First-principles data

According to DFT (LDA), BaAu2Si2 (Fmmm) has a density of states within about 0.4 eV of the Fermi level of 0.389 states/eV per atom.

According to DFT (r2SCAN), SnGeTe2 (Pm) has a density of states within about 0.4 eV of the Fermi level of 0.114 states/eV per atom.

At the DFT (PBEsol) level, Ga5AlN4As2 (P3m1) shows a density of states within about 0.4 eV of the Fermi level of 0.234 states/eV per atom.

According to vdW-DF-cx, VMo2P3 (R32) has a density of states within about 0.4 eV of the Fermi level of 0.518 states/eV per atom.

According to r2SCAN+rVV10, BaSrRh2Co2As4 (C222) has a density of states within about 0.4 eV of the Fermi level of 0.696 states/eV per atom.

At the r2SCAN+SOC level, SrMg2PtSn (Fmm2) shows a density of states within about 0.4 eV of the Fermi level of 0.485 states/eV per atom.

According to rev-vdW-DF2, ZrMo2N3 (P4/nmm) has a density of states within about 0.4 eV of the Fermi level of 0.542 states/eV per atom.

At the DFT (LDA) level, Mg6ZnCd3 (Cm) shows a density of states within about 0.4 eV of the Fermi level of 0.323 states/eV per atom.